Q: What does r2SCAN+rVV10 give for Sn_5/MgO(100) (clean surface) (lowest-energy structure found, unreacted with the surface) (remark: this method missed its lab check)?
A: The energy released per atom when isolated adatoms aggregate into the cluster (positive if exothermic) is 1.26 eV, the detachment energy of one atom to an isolated adatom is 1.32 eV, the average binding energy per atom of the supported cluster, free-atom reference (positive = bound) is 2.77 eV and the fragmentation energy into adsorbed clusters of 3 and 2 atoms is 1.79 eV.

Q: What does HSE06+D3(BJ)//r2SCAN+rVV10 give for tungsten cluster (n = 2) on a monolayer WSe₂ support (lowest-energy structure found, unreacted with the surface) (remark: the same calculation in r2SCAN+rVV10 missed its lab check; rests on an intact structure that is metastable against reacting with the surface)?
A: The energy released per atom when isolated adatoms aggregate into the cluster (positive if exothermic) is 1.40 eV, the detachment energy of one atom to an isolated adatom is 2.80 eV and the average binding energy per atom of the supported cluster, free-atom reference (positive = bound) is 2.79 eV.

Task: estimate the r2SCAN+rVV10 result for a 4-atom Ni cluster on α-cristobalite SiO2(101) with 4.9 F per nm² (lowest form found, unreacted with the surface) (remark: this method missed its lab check; an atom lies within the surface; includes the cost of raising sunken adatoms to the surface).
Answer: energy released per atom when isolated adatoms aggregate into the cluster (positive if exothermic) 1.45 eV

Task: estimate the r2SCAN+rVV10 result for a 2-atom Ir cluster on the β-Si₃N₄(101̄0) surface terminated by 4.5 NH₂ and 4.5 NH per nm² (lowest-energy structure found, unreacted with the surface) (remark: this method missed its lab check; an atom lies within the surface; a lower flat form between the capping groups may have been missed; rests on an intact structure that is metastable against reacting with the surface).
Answer: energy released per atom when isolated adatoms aggregate into the cluster (positive if exothermic) 0.97 eV and detachment energy of one atom to an isolated adatom 1.95 eV

Task: estimate the RPBE result for Pd5 cluster on Ta(110) (lowest-energy structure found, unreacted with the surface) (remark: the same calculation in r2SCAN+rVV10 missed its lab check).
Answer: energy released per atom when isolated adatoms aggregate into the cluster (positive if exothermic) -0.01 eV, detachment energy of one atom to an isolated adatom 0.01 eV, average binding energy per atom of the supported cluster, free-atom reference (positive = bound) 4.36 eV and fragmentation energy into adsorbed clusters of 3 and 2 atoms 0.07 eV

Task: estimate the rev-vdW-DF2 result for a 2-atom Au nanocluster on the Si(100)-(2×1) surface whose dimer atoms are each terminated by one H (lowest-energy motif found, surface reactions not excluded) (remark: the same calculation in r2SCAN+rVV10 missed its lab check; it reacts with the surface, and a lower structure may well be missing).
Answer: energy released per atom when isolated adatoms aggregate into the cluster (positive if exothermic) 0.36 eV, ΔE per atom relative to bulk metal 0.86 eV and average binding energy per atom of the supported cluster, free-atom reference (positive = bound) 2.51 eV

Q: What does r2SCAN+rVV10 give for Sn4 cluster on Co(0001) (lowest-energy structure found, unreacted with the surface) (remark: this method missed its lab check)?
A: The energy released per atom when isolated adatoms aggregate into the cluster (positive if exothermic) is 0.10 eV, the detachment energy of one atom to an isolated adatom is 0.16 eV, the average binding energy per atom of the supported cluster, free-atom reference (positive = bound) is 4.33 eV and the fragmentation energy into adsorbed clusters of 2 and 2 atoms is 0.27 eV.

Task: estimate the PBEsol result for Cu6 cluster on Rh(111) (lowest-energy structure found, unreacted with the surface) (remark: the same calculation in r2SCAN+rVV10 missed its lab check).
Answer: energy released per atom when isolated adatoms aggregate into the cluster (positive if exothermic) 0.41 eV, detachment energy of one atom to an isolated adatom 0.60 eV, ΔE per atom relative to bulk metal 0.23 eV, average binding energy per atom of the supported cluster, free-atom reference (positive = bound) 3.84 eV, fragmentation energy into adsorbed clusters of 4 and 2 atoms 0.92 eV and fragmentation energy into adsorbed clusters of 3 and 3 atoms 0.84 eV